Calculated properties

When Al3NPAs (space group P3m1) is calculated with optB88-vdW, the calculated energy gap is 0.00 eV.
When Ba2LaTaO6 (space group C2/m) (-2% biaxial strain in the (001) plane) is calculated with r2SCAN+D3(BJ), the lowest optical-branch frequency at the BZ center (negative for an imaginary mode) is 86.70 cm^-1, the mean high-frequency relative permittivity is 4.346 and the zero-frequency electronic refractive index (directional average) is 2.085.
We ran DFT-PBEsol on WIr (space group Cmmm) and found that its DOS within ~0.2 eV of EF is 0.707 states/eV per atom, its Fermi-surface average of vF is 4.354 10⁵ m/s, its direction-averaged ωp is 5.527 eV and its orientationally averaged ρλ figure of merit is 8.612 10⁻¹⁶ Ω m².
When Si3C (space group P-4m2) is calculated with vdW-DF3-opt2, the volume is 14.8 Å³/atom.
When ordered PbS0.5Se0.5 (space group C2/m) is calculated with r2SCAN+rVV10+SOC, the volume is 27.4 Å³/atom.
We ran DFT-r2SCAN on Y2AsO2 (space group I4/mmm) and found that its B0 is 83 GPa.
We ran BLYP on CaLaIrIn (space group Amm2) and found that its ΔEf is -0.64 eV atom⁻¹.
When SrCu2Te2 (space group I4/mmm) (uniaxial [100] strain of +1.2%) is calculated with BLYP (remark: without LO-TO splitting), the highest optical phonon frequency at Γ is 123 cm^-1.
We ran DFT-PBEsol on ZrPdSn (space group F-43m) and found that its lowest optical-branch frequency at the BZ center (negative for an imaginary mode) is 176.7 cm^-1.
When SrCaMgAsP (space group Cmc21) is calculated with DFT-PBEsol, the volume is 24.9 Å³/atom.
When InGa2BP4 (space group R3m) (+1% biaxial strain parallel to (0001)) is calculated with DFT-r2SCAN, the a is 3.819 Å, the lattice constant c is 37.45 Å, the D_calc is 4.096 g/cm^3, the mean nearest-neighbour (NN) spacing is 2.251 Å, the shortest B nearest-neighbour distance is 1.954 Å and the d_max from B to its first coordination shell is 1.954 Å.
When Ta2V3Ni (space group R-3m) is calculated with DFT-r2SCAN, the bulk resistivity × MFP, c direction is 10.74 10⁻¹⁶ Ω m².
When NaIrS2 (space group R-3m) is calculated with SCAN (remark: doubtful: it includes the strain energy of another functional's geometry), the ΔEf is -0.87 eV atom⁻¹.
We ran DFT-HSE06 on Ca5Cu (space group P4/mmm) and found that its volume is 36.7 Å³/atom.
We ran M11 on Sc2GaN3 (space group I4/mmm) (at p = 3 GPa) and found that its calculated energy gap is 6.91 eV.
We ran DFT-HSE06 on LaFe2Si (space group C2/m) and found that its DOS within ~0.4 eV of EF is 0.538 states/eV per atom, its degree of spin polarisation around EF is -45.11 % and its largest local magnetic moment (spin contribution) is 2.779 Bohr magnetons.